crystal & system & functional & Ru 4d contribution to the orbital from which the electron is removed in vertical ionisation [%] & O 2p contribution to the orbital from which the electron is removed in vertical ionisation [%] & C 2p contribution to the orbital from which the electron is removed in vertical ionisation [%] & RMS radius of the orbital vacated by vertical ionization [Å] \\
\hline
gaseous Ru(acac)(CO)2 & name: (acetylacetonato)dicarbonylruthenium & ωB97M-V//ωB97X-D3(BJ) & 34 & 32 & 31 & 2.2 \\